DFT results

formula & symmetry & system & method & remark & result \\
\hline
BaPdP & P6_3/mmc, hexagonal & (11-20) surface plane, 4.2 Å thick layer & r²SCAN & - & density of states within about 0.2 eV of the Fermi level 0.807 states/eV per atom \\
BaMnCoP2 & - & (100)-oriented slab, thickness ≈ 8 Å, Ni substituted for the outermost Mn & PBEsol & - & density of states within about 0.2 eV of the Fermi level 0.625 states/eV per atom; spin polarisation near the Fermi level -24.57 %; largest spin moment on one atom 0.994 μB \\
Mg2Pt4Pd2B & - & (101) film, about 9 Å thick ({111} on the underlying cubic axes), with Cd for the outermost Mg & PBEsol & doubtful & density of states within about 0.2 eV of the Fermi level 0.562 states/eV per atom \\
Ti6MoCo5 & Cmmm & (010) surface, 18.8 Å film & vdW-DF-C09 & - & density of states within about 0.2 eV of the Fermi level 0.833 states/eV per atom \\
Pd3Ag & Pm-3m, cubic & (311) surface plane, 10.6 Å thick layer & BEEF-vdW & - & density of states within about 0.2 eV of the Fermi level 1.183 states/eV per atom \\
Sr3Rh4Zn2 & C2/m, monoclinic & - & rev-vdW-DF2 & - & density of states within about 0.2 eV of the Fermi level 0.873 states/eV per atom \\
Li3PrSb2 & P-3m1, trigonal & - & LDA+U & - & density of states within about 0.2 eV of the Fermi level 0.060 states/eV per atom; spin polarisation near the Fermi level 25.73 %; largest spin moment on one atom 1.942 μB \\
Zr6CuAs2 & - & (10-10)-oriented slab, ~13 Å thick, indexed on the ordered crystal's axes, outermost Zr replaced by Ti & HSE06 & - & density of states within about 0.2 eV of the Fermi level 0.529 states/eV per atom; spin polarisation near the Fermi level 3.80 %; largest spin moment on one atom 1.460 μB \\
pentamagnesium digallide (Mg5Ga2) & C2/c, monoclinic & (001) surface plane, 4.5 Å thick layer & PBEsol & doubtful & density of states within about 0.2 eV of the Fermi level 0.453 states/eV per atom \\
BaIr & P6_3/mmc, hexagonal & (11-20) surface plane, 7.9 Å thick layer & r2SCAN+SOC & doubtful & density of states within about 0.2 eV of the Fermi level 0.575 states/eV per atom \\
Hf6Fe5Ni & Immm, orthorhombic & (001) surface plane, 6.6 Å thick layer & PBEsol & - & density of states within about 0.2 eV of the Fermi level 1.133 states/eV per atom; spin polarisation near the Fermi level -33.87 %; largest spin moment on one atom 0.843 μB \\
MgNi5 & - & (010)-oriented slab, thickness ≈ 11 Å, Pd substituted for the outermost Ni & PBEsol & - & density of states within about 0.2 eV of the Fermi level 1.104 states/eV per atom; spin polarisation near the Fermi level -51.33 %; largest spin moment on one atom 0.541 μB \\
Ru2NiGeSi2 & P4/mmm & - & BEEF-vdW & - & density of states within about 0.2 eV of the Fermi level 0.357 states/eV per atom \\
titanium aluminide (TiAl) & Pmma, orthorhombic & (010) surface plane, 9.7 Å thick layer & r2SCAN+D3(BJ)-ATM & - & density of states within about 0.2 eV of the Fermi level 1.047 states/eV per atom \\
MoNi2Al & P4/mmm, tetragonal & (110) surface plane, 3.8 Å thick layer & LDA & - & density of states within about 0.2 eV of the Fermi level 0.820 states/eV per atom \\
Ta3Ge2 & P4/mbm, tetragonal & (100) surface plane, 13.6 Å thick layer & HSE06 & - & density of states within about 0.2 eV of the Fermi level 0.325 states/eV per atom \\
FePt5 & P4/mmm, tetragonal & - & r²SCAN & - & density of states within about 0.2 eV of the Fermi level 1.083 states/eV per atom; spin polarisation near the Fermi level -26.40 %; largest spin moment on one atom 3.362 μB \\
Ta4NiP & P4/mcc & (101) surface, 5.7 Å film & PBEsol & - & density of states within about 0.2 eV of the Fermi level 1.083 states/eV per atom \\
LaIrGe2 & - & (001)-oriented slab, with a thickness of about 9 Å & optB86b-vdW & - & density of states within about 0.2 eV of the Fermi level 0.616 states/eV per atom \\
Nb2V2C3 & C2/m, monoclinic & (110) surface plane, 8.7 Å thick layer & HSE06 & - & density of states within about 0.2 eV of the Fermi level 0.357 states/eV per atom \\
Pt2NiCu3 & I41/amd & (001) surface, 5.5 Å film & PBEsol & - & density of states within about 0.2 eV of the Fermi level 1.019 states/eV per atom; spin polarisation near the Fermi level -54.07 %; largest spin moment on one atom 0.615 μB \\
TaNb2W3 & P4/mmm, tetragonal & - & optPBE-vdW & - & density of states within about 0.2 eV of the Fermi level 0.676 states/eV per atom \\
Nb7Rh6 & R-3m, rhombohedral & (10-11) surface plane, 4.4 Å thick layer & PBEsol & - & density of states within about 0.2 eV of the Fermi level 1.451 states/eV per atom \\
Cu3Au-type TiPt3 & - & (311) surface plane, 4.7 Å thick layer & r²SCAN & - & density of states within about 0.2 eV of the Fermi level 0.585 states/eV per atom \\
Sc3Ru2Co & - & (110)-oriented slab, t_film ≈ 9 Å, surface ∥ parent {110}_cubic & HSE06 & - & density of states within about 0.2 eV of the Fermi level 0.620 states/eV per atom \\
AgGa4Al3 & C2/m, monoclinic & - & r2SCAN+SOC & - & density of states within about 0.2 eV of the Fermi level 0.372 states/eV per atom \\
CoMnS3 & P21/m & (010) surface, 9.8 Å film & PBEsol & doubtful & density of states within about 0.2 eV of the Fermi level 0.597 states/eV per atom; spin polarisation near the Fermi level -7.93 %; largest spin moment on one atom 2.065 μB \\
WMn2Ga & Fm-3m, cubic & (110) surface plane, 4.1 Å thick layer & mBEEF & - & density of states within about 0.2 eV of the Fermi level 0.722 states/eV per atom; spin polarisation near the Fermi level -15.55 %; largest spin moment on one atom 2.920 μB \\
AuGa & - & (10-10)-oriented slab, thickness ≈ 10 Å, In substituted for the outermost Ga & HSEsol+SOC & - & density of states within about 0.2 eV of the Fermi level 0.338 states/eV per atom \\
SrAu2ZnGa & I-4m2, tetragonal & - & PBEsol & - & density of states within about 0.2 eV of the Fermi level 0.463 states/eV per atom; shear modulus (Hill average) 16.06 GPa; Young's modulus (Hill average) 45.04 GPa; elastic constant C11 90.41 GPa; elastic constant C12 62.52 GPa; elastic constant C13 73.67 GPa \\
Au2AgCuIn & R3m, rhombohedral & - & r²SCAN & - & density of states within about 0.2 eV of the Fermi level 0.284 states/eV per atom \\
Ti2Pt2In & - & (100)-oriented slab, around 7 Å in thickness, indices relative to the ordered structure's axes & LDA & - & density of states within about 0.2 eV of the Fermi level 1.145 states/eV per atom \\